First-principles data

Calculations on a (11-2)-oriented ordered AuIn0.5Ga0.5 surface (P21/m) with DFT (r2SCAN) yield a work function of 4.4 eV.